Calculated properties

r²SCAN+rVV10 gives Br6 Lu1 Na1 Rb2 in No. 225 a mean Bader basin volume (Rb) of 32.2 Å³, a mean Bader basin volume (Na) of 8.6 Å³, a mean Bader basin volume (Lu) of 13.7 Å³ and a mean Bader basin volume (Br) of 41.5 Å³.

r2SCAN meta-GGA gives Bi2 In1 Nb1 O7 in No. 74 a mean Bader basin volume (Bi) of 17.5 Å³, a mean Bader basin volume (In) of 12.0 Å³, a mean Bader basin volume (Nb) of 8.9 Å³ and a mean Bader basin volume (O) of 13.6 Å³.

r2SCAN meta-GGA gives ZrMoP in P-62m a mean Bader basin volume (Zr) of 13.1 Å³, a mean Bader basin volume (Mo) of 16.9 Å³ and a mean Bader basin volume (P) of 17.8 Å³.

r²SCAN+rVV10 predicts that H3 Na1 in No. 12 has a mean Bader basin volume (Na) of 10.4 Å³ and a mean Bader basin volume (H) of 13.9 Å³.

r2SCAN meta-GGA gives ZrRuAs in P-62m a mean Bader basin volume (Zr) of 13.6 Å³, a mean Bader basin volume (Ru) of 17.6 Å³ and a mean Bader basin volume (As) of 18.0 Å³.

r²SCAN+rVV10 predicts that LiAuBr4 in P21/c has a mean Bader basin volume (Li) of 4.0 Å³, a mean Bader basin volume (Au) of 20.2 Å³ and a mean Bader basin volume (Br) of 33.5 Å³.

r²SCAN+rVV10 gives C14H19NO3 in No. 9 a mean Bader basin volume (C) of 8.8 Å³, a mean Bader basin volume (H) of 6.2 Å³, a mean Bader basin volume (O) of 15.1 Å³ and a mean Bader basin volume (N) of 13.2 Å³.

r2SCAN meta-GGA gives Yb4Rh7As6 in Im-3m a mean Bader basin volume (Yb) of 13.9 Å³, a mean Bader basin volume (Rh) of 17.4 Å³ and a mean Bader basin volume (As) of 18.5 Å³.